At the DD-RSH-CAM level, calcium at the cadmium position in zinc-blende CdS [F-43m] (remark: a charge may not be stable) shows a (2+/0) transition level above the valence band of 0.13 eV and a (2+/0) transition level below the conduction band of 2.55 eV.
According to DFT-r2SCAN, hafnium at the magnesium position in MgO (total magnetization (μB): 0 for q = +2, 1 for q = +1) (remark: this method missed its lab check) has a (2+/1+) double donor level above the valence band of 4.79 eV and a (2+/1+) double donor level below the conduction band of 0.90 eV.
At the r2SCAN with HSE06 band edges level, an interstitial fluorine atom in quartz-type GeO2 (remark: a lower state may be missing; the host's gap may be too narrow) shows a (0/1−) acceptor level above the valence band of 2.25 eV and a (0/1−) acceptor level below the conduction band of 3.23 eV.
At the DD-RSH-CAM + a hydrogenic model with r2SCAN's band mass level, magnesium at the gallium position in ordered Ga0.75Al0.25P [P-43m] (atomically ordered alloy) (remark: this method missed its lab check) shows a (0/1−) acceptor level above the valence band of 0.08 eV and a (0/1−) acceptor level below the conduction band of 2.30 eV.